- an O dangling bond (backed by one Si) near the interface of SiO2 on Si(110), 5.8 Å into the amorphous SiO2 from interface 1, Fermi level at the VBM of Si, against H2 molecules: HSE06 (remark: one site in one model; not checked against measurements) E_f from the H-passivated site, q = 0 3.21 eV, E_f from the H-passivated site, q = -1 2.80 eV